ZrAg4 (space group C2/m)
functional: SevenNet-l3i5 (machine-learned potential)
K$_{0}$: 90 GPa

Zn$_{12}$Sb$_{5}$As$_{3}$O$_{24}$ (space group P1, triclinic)
functional: DFT (PBEsol)
K$_{0}$: 22 GPa

VSn2PtS7Te (space group Cm)
functional: SevenNet-0 (machine-learned potential)
K$_{0}$: 30 GPa

MgMo2Si2 (space group P4/mbm)
functional: DFT (PBEsol)
K$_{0}$: 183 GPa

Ni$_{6}$VNb (space group P-6m2, hexagonal)
functional: hybrid DFT (HSE06)
K$_{0}$: 232 GPa

IrTiGe (space group P-6m2, hexagonal)
functional: DFT (PBEsol)
K$_{0}$: 212 GPa

Bi$_{3}$Ca$_{3}$As$_{2}$PSe$_{2}$S (space group P1, triclinic)
functional: DFT (PBEsol)
K$_{0}$: 56 GPa

CuNi$_{3}$Pt$_{12}$ (space group P4/mmm, tetragonal)
functional: EAM (force field)
K$_{0}$: 265 GPa

Zn$_{2}$Ca$_{3}$BaN$_{2}$Sb$_{2}$ (space group Pm, monoclinic)
functional: MACE-MPA-0 (machine-learned potential)
K$_{0}$: 43 GPa

NiZrSi (space group Imm2, orthorhombic)
functional: PET-OMat-S (machine-learned potential)
K$_{0}$: 153 GPa

CdZnMg$_{2}$TeSe$_{3}$ (space group Cm, monoclinic)
functional: PET-OMat-S (machine-learned potential)
K$_{0}$: 43 GPa

Ba3OsRu2Rh3P6 (space group F222)
functional: DFT (PBEsol)
K$_{0}$: 102 GPa